First-principles data

At the r2SCAN level, hydrogen interstitial (H_i) in a-In-Ga-Zn-O with In:Ga:Zn = 3:1:2 (charge -1, as a hydroxyl whose O is bonded to In at 2.29 Å, In at 2.32 Å, In at 2.37 Å, with the next O 2.32 Å from H) (remark: a learned potential made the glass; this method's wavenumbers just missed their lab check) shows an O-H stretching vibration wavenumber without anharmonic correction of 3572 cm⁻¹, a d_O-H of 0.977 Å and a Bader charge of H of 0.59 e.